tetragonal Mg3 Ni4 Ti1 (P4/mmm, no. 123), (110)-oriented surface, 8.4 Å thick by r2SCAN -> surface formation energy 1.5 J/m²
orthorhombic Al3 As4 In3 P2 (C222, no. 21), As_Al⁰ center (next to 4 As), periodic cell with 24 atoms by r²SCAN50 (remark: doubtful: the k-mesh, or the interpolation on it, may be too coarse) -> calculated maximum gap around the Fermi energy 1.715 eV, calculated highest occupied to lowest unoccupied eigenvalue gap 1.715 eV
tetragonal Rh1 Ti2 (I4/mmm, no. 139), (001)-oriented surface, 4.8 Å thick by PBEsol -> density of states within about 0.2 eV of the Fermi energy 1.671 states/eV per atom
monoclinic N3 Nb1 Ti1 Zr1 (C2/c, no. 15) by SevenNet-0 (machine-learned potential) -> average volume per atom 11 Å³/atom
orthorhombic Cs1 H1 O1 (Cmc2₁, no. 36) by PET-MAD-S 1.6 (machine-learned potential) -> G_Hill 12.30 GPa, Hill-averaged Young's modulus 30.96 GPa, Poisson's ratio (Voigt–Reuss–Hill average) 0.258, polycrystalline longitudinal elastic wave velocity vl 2.888 km s⁻¹, transverse acoustic velocity vT in polycrystalline form 1.649 km s⁻¹, θD from the mean sound velocity 206.8 K
Rh7Pt5 (C2/m), Fe substituting for Rh (next to 5 Pt and 7 Rh), 1 in 21 by TASK -> density of states within about 0.4 eV of the Fermi energy 1.298 states/eV per atom, spin polarization P close to the Fermi level 7.23 %, cell spin magnetic moment 11.09 μB, largest atomic spin magnetic moment 3.598 μB
ordered Hf₀.₅Zr₀.₅STe, Va_Te⁰ center in a sheet, pure-element reservoirs, 36-atom supercell by PET-OMat-S (machine-learned potential) -> formation enthalpy 1.8 eV
monoclinic Cd1 O3 Zn2 (Cc, no. 9), (010)-oriented surface, 15.1 Å thick by HISS -> electron affinity (EA) 4.1 eV
orthorhombic S2 Se1 Zn3 (Cmc2₁, no. 36), (110)-oriented surface, 7.6 Å thick by r2SCAN -> calculated minimum direct energy gap 3.027 eV
orthorhombic Ni1 Si1 V1 (Pnma, no. 62), (010)-oriented surface, 7.0 Å thick by BEEF-vdW (remark: doubtful: it includes the strain energy of another functional's geometry) -> surface formation energy 2.6 J/m²
tetragonal La2 Mg1 Ni3 Sb4 (P-4m2, no. 115), Ni_Sb⁰ center (site 3 of 3), pure-element reservoirs, 30-atom supercell by MACE-MPA-0 (machine-learned potential) -> formation enthalpy 1.7 eV
NbPtSi (Pnma), (010) surface, 9.5 Å film by PBEsol -> surface formation energy 2.6 J/m²
AgHg2BS4 (Pmn21), Tl substituting for Hg, 1 in 8 by SevenNet-0 (machine-learned potential) -> substitution energy E_sub -0.1 eV
Rb2AgAuH6 (I4/mmm), (100) surface, 11.7 Å film by LAK -> ionization potential 4.8 eV
orthorhombic ordered Mg₀.₅Cd₀.₂₅Hg₀.₂₅Te (Amm2, no. 38), Liᵢ⁰ center, pure-element reservoirs, 32-atom supercell by LAK (remark: doubtful: it includes the strain energy of another functional's geometry) -> formation enthalpy 0.2 eV
zinc-blende BeSe (F-43m, no. 216), C_Se center, 1 in every 27 substituted by LDA (remark: doubtful) -> cell spin magnetic moment 0.000 μB